{"compound": "zinc-blende aluminum arsenide", "space_group": "F-43m, No. 216", "system": "O atom occupying an As lattice site neighboring a H interstitial defect, charge state +2", "method": "DFT (r2SCAN)", "average partial charge from Bader analysis of 2 arsenic atoms 4.0 Å away from the defect center [e]": -1.99, "Bader charge on a single Al atom at 4.0 Å from the defect centre, the lower of 2 distinct values there [e]": 1.90, "average Bader charge of 2 Al atoms 4.0 Å from the defect center (higher-valued of 2 types at that distance) [e]": 2.00, "average partial charge from Bader analysis of 2 arsenic atoms 4.4 Å away from the defect center [e]": -1.99, "Bader partial charge q on one arsenic atom lying 5.0 Å from the defect center [e]": -1.99}
{"compound": "zinc-blende GaAs", "space_group": "F-43m", "system": "Sn on Ga's site next to Zn on Ga's site, charge 0, atom: As with 2 Ga at 2.44 Å, 1 Zn at 2.45 Å and 1 Sn at 2.58 Å, 2.5 Å from the defect", "method": "DFT (r2SCAN)", "QTAIM atomic charge of As in the ground state [e]": -0.66, "defect-induced change in the Bader charge on arsenic [e]": 0.01}